DFT results

compound & symmetry & system & functional & remark & result & lab value \\
\hline
NbCr₃Al₂C₂ & P3m1, trigonal & - & DFT-HSE06 & - & bulk modulus 207 GPa & - \\
La₄ZnAg₂Ga & R3̄m, rhombohedral & R-3m order with 100% unlike pairs & DFT-PBEsol & - & density of states within about 0.4 eV of the Fermi level 1.020 states/eV per atom & - \\
MoNbCN & P4/mmm, tetragonal & - & DFT-PBEsol & - & density of states within about 0.4 eV of the Fermi level 0.578 states/eV per atom & - \\
ordered Cd₀.₂₅Hg₀.₅Zn₀.₂₅Te & P4̄m2, tetragonal & - & DFT-PBEsol & - & formation energy -0.26 eV/atom & - \\
CuAu5Ga2Bi2 & P3m1 & - & DFT (LDA) & - & density of states within about 0.2 eV of the Fermi level 0.349 states/eV per atom & - \\
PdInF₆ & P1̄, triclinic & +2.4% uniaxial strain along [100] & AM05 & doubtful: the average over energy may be far from the value at the Fermi level itself, and can even change the other way & density of states within about 0.2 eV of the Fermi level 0.597 states/eV per atom & - \\
PbCd₃SeTe₃ & Pmm2, orthorhombic & - & HLE17 & - & electron effective mass 0.50 m_e & - \\
Cs₂PbCl₅Br & I4mm, tetragonal & - & DFT-PBEsol & doubtful & hole mass (harmonic mean over directions) 1.261 m_e & - \\
ordered Mg₀.₁₂₅Zn₀.₈₇₅S₀.₅Se₀.₅ & P3m1, trigonal & - & DFT-r2SCAN & - & hole mass (harmonic mean over directions) 0.450 m_e & - \\
LiBa₂Fe₂N₃ & C2/c, monoclinic & - & DFT-r2SCAN & - & largest spin moment on one atom 2.757 μB & - \\
MnIr₃Al₂ & P3̄m1, trigonal & - & PBEsol+SOC & - & magnetic moment 0.67 μB/atom & - \\
ordered GeS₀.₅Se₀.₅ & R3m, rhombohedral & - & rVV10 & - & lattice constant a 3.815 Å; lattice constant c 23.41 Å; density 4.327 g/cm³; mean distance to the nearest neighbour 2.586 Å & - \\
ordered In₀.₈₇₅Ga₀.₁₂₅P₀.₂₅As₀.₇₅ & Pmm2, orthorhombic & - & DFT-r2SCAN & - & lattice constant a 4.242 Å; lattice constant b 8.488 Å; lattice constant c 12.02 Å; density 5.314 g/cm³; mean distance to the nearest neighbour 2.558 Å & - \\
Ag2HgSiSe2Te2 & Pm & -1.2% uniaxial strain along [001] & DFT-r2SCAN & - & energy relative to the unstrained cell 0.512 meV/atom; uniaxial stress, positive in tension -0.463 GPa & - \\
fcc Ar & Fm-3m & at 4.5 GPa & HSE06+D3 & doubtful & hole mass (harmonic mean over directions) 1.573 m_e & - \\
Ca₃Ag₂Ga & P4/mmm, tetragonal & - & rMS-RPBEl & - & density of states within about 0.2 eV of the Fermi level 0.615 states/eV per atom & - \\
SrFe₂Se₆ & P3̄1m, trigonal & at 1 GPa & MS0 & - & density of states within about 0.2 eV of the Fermi level 0.444 states/eV per atom; spin polarisation near the Fermi level -25.77 %; largest spin moment on one atom 1.787 μB & - \\
ordered Ga₀.₇₅Al₀.₂₅As & Cm, monoclinic & - & DFT-r2SCAN & - & calculated smallest direct gap 1.100 eV & Ga0.75Al0.25As (alloy, F-43m): band gap = 1.81 eV (film, 300 K, direct, reflectivity) \\
CoPtRh₃Al₃ & P4mm, tetragonal & - & MACE-MPA-0 (machine-learned potential) & - & bulk modulus 203 GPa & - \\
Cd₃Pb₅O₈ & Cm, monoclinic & - & MACE-MPA-0 (machine-learned potential) & - & lowest optical phonon at the zone centre (negative if imaginary) -38.36 cm⁻¹ & - \\
ordered Be₂Hf₀.₂₅Zr₀.₇₅ & Fmmm, orthorhombic & - & r²SCAN+SOC & - & volume 13.5 Å³/atom & - \\
BaNiGe₂ & Cmcm, orthorhombic & - & DFT-PBEsol & - & calculated band gap 0.00 eV & - \\
Sc₄H₁₁F & Cm, monoclinic & - & DFT-HSE06 & - & calculated band gap 0.00 eV & - \\
C12H8AuN5O3 & C2 & - & r²SCANh & - & calculated band gap 2.26 eV & - \\